DFT results

r2SCAN gives the (100) surface plane of YMnSe3 (space group Pnma) (outermost layer Se, subsurface Y) an outward shift δz of outer Se atoms with respect to mid-slab of 0.14 Å. r2SCAN gives the (11-2) surface plane of La5Ir2O12 (space group C2/m) (outermost layer O, subsurface IrO4) an outward shift δz of outer O atoms with respect to mid-slab of -0.09 Å. r²SCAN+rVV10 predicts that a small electron polaron in CaTe2 (space group Pa-3) has a trapping energy of 0.52 eV, an Ec − Et of 1.17 eV, an energy cost of the lattice distortion of 0.65 eV and a hopping energy barrier E_hop of 0.29 eV. r²SCAN+U predicts that the (110) surface plane of Ba2TaMoO6 (space group Fm-3m) (outermost layer 2 O, subsurface Ba2TaMoO2) has a surface energy per unit area of 1.71 J/m2. r²SCAN+rVV10 with HSE06 band edges gives Co_W in ordered W0.5Mo0.5S2 (space group P-6m2) (in the growth that favours it most) a formation energy ΔEf with the Fermi level at the center of the bandgap of 2.59 eV. r2SCAN gives the (10-14) surface plane of LaNiCuAl (space group R3m) (outermost layer Ni, subsurface LaAl) a workfunction of 2.81 eV. HSE06 predicts that the (101) surface of scheelite-type BaMoO4 (space group I41/a) (ending in Ba over O, from the bulk band edges) has an electron affinity of 1.08 eV. r²SCAN+rVV10 predicts that the (001) surface plane of C12H6KN4O2S (space group P21/m) (outermost layer H, subsurface H and C, from the bulk band edges) has an electron affinity of 3.48 eV. r²SCAN+rVV10 gives the (110) surface of Sr4BiSbO (space group I4mm) (ending in half a plane of Sr over Sr2BiSbO) a surface energy per unit area of 0.75 J/m2. r²SCAN+rVV10 with HSE06 band edges predicts that Se_S in molybdenite (moly disulfide) (space group P63/mmc) (in the growth that favours it most) has a formation energy in the 0 charge state with the Fermi level at the valence band maximum of 0.01 eV. r²SCAN+rVV10 with HSE06 band edges predicts that N on S's site in Janus SnSeS (space group P3m1) has an unpaired-electron count n_unp at a net charge of +3 of 0.00, an unpaired-electron count n_unp at a net charge of +1 of 0.00, an unpaired-electron count n_unp at a net charge of 0 of 1 and an unpaired-electron count n_unp at a net charge of -1 of 0.00. r2SCAN gives Vac_Au^0 in BaAu5 (space group P6/mmm) (site 2c at 1/3 2/3 0, Au-rich) a ΔEf without atomic relaxation of 0.71 eV. r2SCAN gives the (10-10) surface plane of MgRu2O6 (space group P321) (outermost layer O, subsurface 2 O and MgRu) a mean in-plane tensile surface stress of -0.2 N/m. r²SCAN+U gives the (100) surface plane of Ni3Sb4O6F6 (space group I-43m) (outermost layer half a layer of O2F2, subsurface 2 Sb) an outward shift δz of outer F atoms with respect to mid-slab of -0.14 Å and an outward shift δz of outer O atoms with respect to mid-slab of 0.03 Å. r2SCAN gives a self-trapped hole (STH) in yttrium oxytelluride (Y2O2Te) (space group I4/mmm) (remark: no self-trapped carrier was found) a trapping energy of 0.00 eV. r2SCAN predicts that the (001) surface plane of Ba5Nb2O9(O2) (space group C2/c) (outermost layer half a layer of O, subsurface Ba) has an outward shift δz of outer O atoms with respect to mid-slab of -0.14 Å. r²SCAN with HSE06 band edges predicts that Li_Zn in BaLa2ZnS5 (space group I4/mcm) (in the growth that favours it most) has a formation energy ΔEf with the Fermi level at the center of the bandgap of -0.07 eV. r²SCAN with HSE06 band edges gives N_O in stannic sulfite (Sn(SO3)2) (space group P21/c) (site 4e at 0.37 0.65 0.58) a ZPL position for electron capture by a center of charge 0 of 1.85 eV, a relaxation energy for electron capture in charge state 0 of 1.22 eV, a mean phonon energy ħω for electron capture at q = 0 of 85 meV, a lower bound on the HR factor for electron capture at charge 0 of 14.3 and a classical nonradiative multiphonon (NMP) barrier for electron capture in charge state 0 of 0.08 eV. HSE06 predicts that N_C–C_i in diamond (carbon) has a magnetic moment (q = +1) of 0 Bohr magnetons, a magnetic moment (q = 0) of 1 Bohr magnetons and a magnetic moment (q = -1) of 0 Bohr magnetons. r²SCAN with HSE06 band edges predicts that C_Si in Ho2Si4CN6 (space group P21/c) (site 4e at 0.5 0.52 0.25, in the growth that favours it most) has a formation energy in the +2 charge state with the Fermi level at the valence band maximum of 1.88 eV, a formation energy in the +1 charge state with the Fermi level at the valence band maximum of 2.96 eV, a formation energy in the 0 charge state with the Fermi level at the valence band maximum of 3.71 eV, a formation energy in the -1 charge state with the Fermi level at the valence band maximum of 7.76 eV and a formation energy in the -2 charge state with the Fermi level at the valence band maximum of 11.33 eV. r2SCAN predicts that the (100) surface plane of C15 Laves phase BaPd2 (space group Fd-3m) (outermost layer half a layer of Pd, subsurface Ba) has a surface energy per unit area of 0.93 J/m2. r²SCAN with HSE06 band edges gives F_O in orthorhombic-I hafnium(IV) oxide (site 8c at 0.13 0.71 0.37, in the growth that favours it most) a formation energy in the +1 charge state with the Fermi level at the valence band maximum of -4.50 eV and a formation energy in the -1 charge state with the Fermi level at the valence band maximum of 6.71 eV. r2SCAN gives the (001) surface plane of yttrium digermanate (Y2Ge2O7) (space group P43212) (outermost layer half a layer of Y2Ge2O2, subsurface O) an occupied surface-state level above the bulk VBM of 0.51 eV and a mean in-plane tensile surface stress of -1.3 N/m. HSE06 gives Li_Sr in Aurivillius-phase strontium bismuth niobium oxide (space group Cmc21) a (+1/-1) CTL above the VBM of 0.85 eV and a (+1/-1) CTL below the CBM of 2.79 eV. r2SCAN gives the (001) surface plane of LaRh2Si2N (space group I4/mmm) (outermost layer Si, subsurface 2 Rh) a workfunction of 4.82 eV. r2SCAN gives the dilute limit of Si doping in Nb6Zn7 (space group R-3m) (remark: it replaces Zn) a ΔH_sol at saturation of 0.57 eV and a solute relaxation volume of -1.6 Å³ per solute atom. r²SCAN with HSE06 band edges predicts that Vac_Ca in CaMg3SiN4 (space group I41/a) (remark: further charges may be stable) has an unpaired-electron count n_unp at a net charge of -1 of 1 and an unpaired-electron count n_unp at a net charge of -2 of 0.00. r²SCAN+rVV10 with HSE06 band edges gives PdGeSeS2 (space group C2/m) a p-type Fermi-level pinning energy relative to the valence band maximum of 0.16 eV and an n-type pinning energy below the conduction band minimum of -0.20 eV. r2SCAN predicts that protactinium diphosphide (PaP2) (space group P4/nmm) has a volume of 19.6 Å³/atom. r2SCAN predicts that the (010) surface of perovskite MnVO3 (space group Pnma) (ending in O over V) has a workfunction of 4.55 eV. HSE06 predicts that C4H6O4Zn (space group P21/c) has a computed Eg (1L) of 6.76 eV. HSE06 predicts that the (11-23) surface plane of huntite-type yttrium gallium borate (space group R32) (outermost layer O, subsurface 2 O, from the bulk band edges) has an electron affinity of 1.62 eV.